PBEsol run on Cd5S4Te (I-4m2, no. 119) finished: cell volume per atom = 26.4 A^3/atom
optB86b-vdW run on Hf4NiSn (P4/mcc, no. 124) finished: DOS near EF (about ±0.4 eV) = 1.101 states/eV per atom
PBEsol run on Ag2K2S4Zr (C2, no. 5), neutral Zr_Ag (site 1 of 2), 36-atom cell finished: average outward relaxation of the first-neighbor shell around the defect = -0.055 Å, maximum atomic displacement in the host lattice = 0.150 Å
PBEsol+D3(BJ) run on Na2O4PTl (I-42m, no. 121), (100) face, 8.4 Å film finished: ionization potential (IP) = 5.34 eV
r2SCAN run on N8NbTa3Zn2 (R-3m, no. 166) finished: formation energy from the elements = -0.96 eV atom⁻¹
PBEsol run on Ti3AgTe6 (R-3), (11-20) surface, 6.6 Å film finished: DOS near EF (about ±0.2 eV) = 0.812 states/eV per atom
PBEsol run on Al2InZr (I-4m2, no. 119), (100) face, 8.0 Å film finished: WF = 4.24 eV
HSE06 run on L12 MnNi3 (Pm-3m), (311) surface, 4.2 Å film finished: computed energy band gap = 0.00 eV [observed: bulk MnNi3 (ordered fcc, Pm-3m): band gap = 0 eV (metallic, no gap)]
MS-PBEl run on S4Se2Sn2Ta (Cm, no. 8), two-dimensional (2D) nanosheet, 2 layers (remark: doubtful) finished: WF = 5.31 eV
PBEsol run on CdSn2Te3 (I4/mmm), neutral Sn vacancy, 30-atom cell finished: DOS near EF (about ±0.4 eV) = 0.297 states/eV per atom
HSE12 run on Se5SiY5 (C2/m, no. 12), (100) face, 18.2 Å film finished: DOS near EF (about ±0.2 eV) = 0.250 states/eV per atom
HSE06 run on In5Sn (R32, no. 155), (10-10) face, 6.6 Å film finished: computed energy band gap = 0.00 eV
HISS run on C6GeSi5 (Cm, no. 8), Al_Si (site 4 of 5), 10% Al finished: DOS near EF (about ±0.4 eV) = 0.029 states/eV per atom
SG4 run on P2PdW (P6_3/mmc, no. 194), S_P, 1 in 16 finished: DOS near EF (about ±0.4 eV) = 0.287 states/eV per atom
r2SCAN run on As3Ti4 (I-43d, no. 220) finished: DOS near EF (about ±0.4 eV) = 0.765 states/eV per atom
r2SCAN run on Ca2MgO3 (P-3m1, no. 164), As_O (next to 3 Ca and 3 Mg), 1 in 12 finished: ΔE_sub = 8.09 eV
HSE12s run on Bi2Pd2Sr (P-1, no. 2) finished: DOS near EF (about ±0.4 eV) = 0.392 states/eV per atom
PBEsol run on CoNi4 (I4/m, no. 87), (101) face, 8.8 Å film finished: DOS near EF (about ±0.2 eV) = 1.481 states/eV per atom, spin polarization ratio near the Fermi energy = -77.60 %, highest spin moment of any atom = 1.817 μB
HSE06 run on SrLa2ZrO6 (R3), neutral Sr-on-La antisite (site 1 of 2), 70-atom cell, from the pure elements (remark: doubtful: it includes the strain energy of another functional's geometry) finished: E_form = 4.82 eV
r2SCAN+SOC run on AsIPb2 (R3m, no. 160), neutral V_Pb (6-fold site), 28-atom cell finished: DOS near EF (about ±0.4 eV) = 0.300 states/eV per atom
HSE06 run on AuCu4 (I4/mmm, no. 139), (110) face, 7.7 Å film (remark: doubtful: it includes the strain energy of another functional's geometry) finished: surface formation energy = 1.23 J/m^2 [observed: Cu0.8Au0.2 (alloy): mean surface energy = 1.16 J/m² (1123 K)]
r2SCAN run on CHfN2Nb3 (Imm2, no. 44) finished: DOS near EF (about ±0.2 eV) = 0.422 states/eV per atom
r2SCAN+SOC run on CHf2Ru6 (Fm-3m, no. 225), neutral Ru_Hf, 36-atom cell finished: DOS near EF (about ±0.4 eV) = 0.813 states/eV per atom
r2SCAN run on AuCuPtTi (I-4m2, no. 119) finished: cell volume per atom = 14.8 A^3/atom